Calculated properties

Zr2NiGe2 in C2/m
functional: r2SCAN
average QTAIM atomic volume of Zr: 15.1 Å³
average QTAIM atomic volume of Ni: 14.5 Å³
average QTAIM atomic volume of Ge: 19.8 Å³

FePd6Cu in P4/mmm
functional: r2SCAN
average interband ε₂ between 800 and 2500 nm: 45

Li4CuWO6 in C2
functional: r2SCAN shifted to the HSE06 gap
long-wavelength refractive index: 1.99
high-frequency dielectric constant ε∞: 3.96
refractive index at a wavelength of 589 nm: 2.04
Δn(λ → ∞): 0.153
birefringence at 589 nm: 0.176
Abbe no.: 30

HfTiZnIn in P4mm
functional: r2SCAN
per-atom electron population of the occupied In(5s) states: 1.1
In 5s-band center vs. EF (occupied states): -6.32 eV
per-atom electron population of the occupied In(5p) states: 2.4
In 5p-band center vs. EF (occupied states): -3.19 eV

Rb3Zn2NiF9 in P-3m1
functional: r2SCAN+U
largest sphere-integrated spin magnetisation: 1.76 Bohr magnetons

C9H11ClN2O in P-1
functional: r2SCAN + spin-orbit coupling
spin splitting of the valence band: 0.00 meV
spin-splitting coefficient αVB: 0.00 eV Å
energy separation of the spin-split conduction bands: 0.00 meV
spin-splitting strength α in the conduction band: 0.00 eV Å

Sr5In2Ge in I4/mcm
functional: r2SCAN
on-site magnetic moment m_In: 0.06 Bohr magnetons

CuBe2GaS4 in I-42m
functional: r2SCAN
electron DOS mass mde: 0.58 m₀
conduction band effective density of states Nc at 300 K: 1.1e+19 cm⁻³
energy distance from the lowest conduction band to the next: 0.11 eV
hole effective mass: 0.99 m₀
hole density-of-states effective mass: 2.4 m₀
300 K effective density of valence-band states NV: 9.5e+19 cm⁻³

Li4RaP2 in R-3m
functional: r2SCAN
atomic volume: 20.0 Å^3/atom

SrPd2Ge in P63/mmc
functional: r2SCAN
CIELAB lightness L*: 76
CIELAB a* (+ red, − green): 3
CIELAB b* (+ yellow, − blue): 7
CIE 1976 a,b chroma: 8

YTa2Ru2 in I4/mmm
functional: r2SCAN
Y 4d partial density of states at the Fermi level per eV per Y atom: 0.68
Ta 5d partial density of states at the Fermi level per eV per Ta atom: 0.66
Ru 4d partial density of states at the Fermi level per eV per Ru atom: 0.32

ordered ZrGe0.5Si0.5 in P21/m
functional: r2SCAN
ΔEf: -0.91 eV/atom